Q: What does rev-vdW-DF2 give for N(CH3)3 adsorbed on the η2-phase CuAl (001) surface, Al/Cu-terminated, in the b < c < a cell setting (1.23 nm² surface supercell) (remark: not checked against measurements)?
A: The average binding energy per adsorbate at 0.8 per nm², with negative meaning bound is -1.25 eV, the average binding energy per adsorbate at 1.6 per nm², with negative meaning bound is -1.19 eV and the average binding energy per adsorbate at 2.4 per nm², with negative meaning bound is -1.11 eV.

Q: What does rev-vdW-DF2 give for surface-bound CO on the (100) facet of rhodium (1.16 nm² surface supercell)?
A: The average binding energy per adsorbate at 12.0 per nm², with negative meaning bound is -1.91 eV and the average binding energy per adsorbate at 13.8 per nm², with negative meaning bound is -1.80 eV.

Q: What does rev-vdW-DF2 give for an adlayer of NO on Al-terminated D023-ZrAl3(110) (1.47 nm² cell) (remark: not checked against measurements; the surface itself rearranges; at best metastable in rev-vdW-DF2; lies above a mixture of thinner and denser layers in rev-vdW-DF2)?
A: The average binding energy per adsorbate at 6.8 per nm², with negative meaning bound is -2.61 eV.

Q: What does rev-vdW-DF2 give for surface-bound MoO3 on the (111) facet of molybdenum (1.2 nm² surface supercell) (remark: not checked against measurements)?
A: The average binding energy per adsorbate at 0.8 per nm², with negative meaning bound is -7.74 eV, the average binding energy per adsorbate at 1.7 per nm², with negative meaning bound is -7.69 eV, the average binding energy per adsorbate at 2.5 per nm², with negative meaning bound is -7.57 eV, the average binding energy per adsorbate at 3.3 per nm², with negative meaning bound is -7.26 eV and the average binding energy per adsorbate at 4.2 per nm², with negative meaning bound is -6.81 eV.

Task: estimate the r²SCAN+rVV10//rev-vdW-DF2 result for an adlayer of cod on Al/Cu-terminated θ-CuAl2(101) (1.88 nm² cell, cod: 1,5-cyclooctadiene) (remark: not checked against measurements; the surface itself rearranges; a forced packing, past saturation).
Answer: average binding energy per adsorbate at 3.7 per nm², with negative meaning bound -0.49 eV

Q: What does rev-vdW-DF2 give for AlCl/NiAl(100) adlayer system with Al termination (1.0 nm² surface supercell) (remark: not checked against measurements; at best metastable in rev-vdW-DF2; a forced packing, past saturation)?
A: The average binding energy per adsorbate at 12.1 per nm², with negative meaning bound is -1.52 eV.